DFT results

Ti2Ir3Sn2 in R3m, (11-20)-oriented surface, film thickness 11.0 Å by optB88-vdW => work function 4.56 eV
Sn2S3, substitutional Sb on the S site (2-fold site) in a sheet, 1/18 substitution by rev-vdW-DF2 (remark: doubtful) => work function 5.05 eV